DFT results

- O vacancy plus F close to the interface between monoclinic-phase HfO2(001) and amorphous SiO2, 1.5 Å into the monoclinic HfO2 from interface 1: r2SCAN (remark: one site in one model; shallow levels aren't counted) stable charge with the Fermi level at the VBM of monoclinic HfO2 1 e, stable charge with the Fermi level at the CBM of monoclinic HfO2 -1 e